formula & space group & system & functional & remark & result \\
\hline
diamond cubic Si & Fd-3m & Cd on Si's site, charge 0, spin 1, about C3v symmetry & PBEsol on HSE06 geometries & the ground state is unsure & N↑ − N↓ summed over all Cd atoms 0.19 electrons; N↑ − N↓ summed over all Si atoms 1.81 electrons \\
Cl-covered Si$_{0.5}$Ge$_{0.5}$(100) surface (2×1, 1 Cl on each dimer atom) & - & etch step (*Ge)2(*SiCl)GeCl + H(g) → (*Ge)(*SiCl)GeHCl + *Ge• (H• breaking the Ge-Ge back bond), at a site with one Ge that starts bonded to Cl at 2.16, Ge at 2.44, Ge at 2.45 and Si at 2.47 Å, whose 2.45 Å bond breaks, 1.22 nm² cell & RPBE//r²SCAN+rVV10 & not checked against measurements; one random arrangement of the alloy & energy of reaction (infinitely separated reactants to product) -0.75 eV; reaction energy E$_{rxn}$ of product formation at the best site located, referenced to infinitely separated reactants -0.81 eV \\
gaseous SiCpMe3 & - & name: (cyclopentadienyl)trimethylsilane & PBE0-D3(BJ)//ωB97X-D3(BJ) & not checked against measurements & vertical ionization potential 8.02 eV; adiabatic ionization energy 7.63 eV \\
NiSi$_2$ (nickel disilicide) & Fm$\bar{3}$m, No. 225 & free-standing 1.97 nm diameter [110] nanowire, 89 atoms/cell, cell formula Ni$_{30}$Si$_{59}$ & r2SCAN meta-GGA & not checked against measurements & energy per atom relative to the bulk crystal at 0 K (excess atoms referenced to Ni metal) 0.238 eV atom⁻¹; surface energy per nominal area at 0 K (excess atoms referenced to Ni metal) 1.44 J/m2 \\
4H-SiC & P63mc & Mg on Si's site, on the quasi-cubic site of Si, net spin 2 μB at charge 0 and 1 μB at charge -1 & HSE06 + one-dimensional multiphonon theory & the carrier changes its orbital on the way; from an extrapolated curve; such values missed their lab check badly, and real capture can be far faster & direct multiphonon hole capture cross-section at 300 K, charge state -1 1.1e-14 cm²; direct multiphonon hole capture cross-section at 150 K, charge state -1 1.7e-14 cm²; direct multiphonon hole capture cross-section at 450 K, charge state -1 9.4e-15 cm²; C$_p$ (300 K, direct multiphonon capture, defect charge q = -1 before capture) 9.6e-08 cm³/s; thermal activation energy of σ$_p$ near 300 K, hole capture by the defect in charge state -1 -0.01 eV \\
decomposition of surface-bound CH$_2$CH(CH$_2$)O to surface-bound CH$_2$CHCH$_2$ and oxygen adatom on Mo(111) & - & - & harmonic transition-state theory on RPBE//rev-vdW-DF2 & - & log10(k$_f$/s⁻¹) at 200 °C 9.7; log10(k$_f$/s⁻¹) at 300 °C 10.4; log10(k$_f$/s⁻¹) at 400 °C 10.9; log10 of the reverse rate coefficient in s⁻¹ per surface site at 300 °C, for unit coverages of the reacting species 0.2 \\
InGaZnO$_4$ (amorphous, low density, 5.53 g/cm³) & - & In atom (bonded to 6 O; 3.75 Å from the defect) at interstitial H (charge -1; as H on metal; nearest metals In at 1.8 Å, In at 2.3 Å, Ga at 3.2 Å, Zn at 3.5 Å and Ga at 3.5 Å) & HSE06 on r²SCAN geometries & such values missed their lab check, which had only other elements; a learned potential made the glass; usually not the lowest form at this charge; the sign means little, as η is near 1 & ¹¹⁵In nuclear quadrupole coupling constant (C_Q) 222 MHz \\
α-cristobalite SiO2(101) with 4.9 single silanols per nm² & - & Si atom (in C3H11HfO3Si; bonded to O and 3 C) of the adsorbed product of the step Hf-O-H* + SiMe3(NMe2) → Hf-O-SiMe3* + HNMe2 (earlier: HfCl4 binds at O-H and loses Cl as HCl, then H2O replaces the grafted group's Cl with OH, releasing HCl (three times)), coverage 0.61 per nm² & PBEsol ΔSCF on r²SCAN+rVV10 geometries & not checked against measurements; the product may have lower forms & binding-energy shift ΔE$_B$ of the Si 2p3/2 level from that of Si bound to N and 3 C in gaseous (CH3)3SiN(CH3)2 0.23 eV \\